Calculated properties

compound	case	method	remark	result
bare TiN(100) slab	tricarbonyl(trimethylenemethane)ruthenium adsorbed on a full inhibitor layer of CF3C2H4SH (bound by CF3C2H4SH → C3H4SF3* + ½ H2; 5.6 per nm²), less one molecule per cell,, supercell area of 1.78 nm²	transition-state theory on r²SCAN+rVV10	not checked against measurements; its electronic state is in doubt; with estimated vibrations	activation energy of non-dissociative desorption at 250 °C (Arrhenius) 0.53 eV; log10 of the prefactor of molecular desorption in s⁻¹ at 250 °C 17.6; log10 k$_{des}$ (k$_{des}$ in s⁻¹) for desorption of the intact molecule at 150 °C 11.3; log10 k$_{des}$ (k$_{des}$ in s⁻¹) for desorption of the intact molecule at 250 °C 12.5
clean tungsten (110) surface	reaction HfCp(NMe2)3 → Hf(C5H5)(NMe2)2* + NMe2* (HfCp(NMe2)3 = (cyclopentadienyl)tris(dimethylamido)hafnium) at a full inhibitor layer of butanethiol (bound by BuSH → C4H9S* + ½ H2; 6.1 per nm²), 1.48 nm² supercell, gas pressure 10 Pa	transition-state theory on r²SCAN+rVV10	not checked against measurements; from a constrained structure, not a true saddle; with estimated vibrations	log10 of the forward prefactor in s⁻¹ at 250 °C, with the adsorbed state as the initial state 8.2; log10 of the rate constant from the adsorbed state in s⁻¹ at 250 °C -82.4
OH-terminated amorphous HfO$_2$ (6.7 OH nm⁻²)	reaction O-H* + Hf(NEtMe)4 → O-Hf(NEtMe)3* + HNEtMe (Hf(NEtMe)4 = tetrakis(ethylmethylamido)hafnium) at a full inhibitor layer of ethanol (bound by EtOH + OH* → C2H5O* + H2O; 5.9 per nm²), 1.19 nm² supercell, gas pressure 10 Pa	transition-state theory on rev-vdW-DF2//r²SCAN+rVV10	not checked against measurements; a lower path may exist; crowded by its periodic images; from a constrained structure, not a true saddle; one patch of a glass that a learned potential made; with estimated vibrations	log10 of the rate constant from the adsorbed state in s⁻¹ at 250 °C -44.2
α-cristobalite SiO2(101) with 4.9 NH2 per nm²	reaction N-H* + Hf(MeCp)2Me(OMe) → N-Hf(MeCp)2Me* + MeOH (Hf(MeCp)2Me(OMe) = methoxo(methyl)bis(methylcyclopentadienyl)hafnium), 1.63 nm² cell, gas at 10 Pa	transition-state theory on optB88-vdW//r²SCAN+rVV10	r2SCAN+rVV10 missed its lab check on sticking probabilities; the slab has a lower form; the surface is metastable, as it has a lower form	log10(r$_{net}$ / s⁻¹) per site at 150 °C, competing reactions neglected -6.4; log10(r$_{net}$ / s⁻¹) per site at 250 °C, competing reactions neglected -6.1; log10(r$_{net}$ / s⁻¹) per site at 350 °C, competing reactions neglected -5.8; log10(r$_{net}$ / s⁻¹) per site at 450 °C, competing reactions neglected -5.6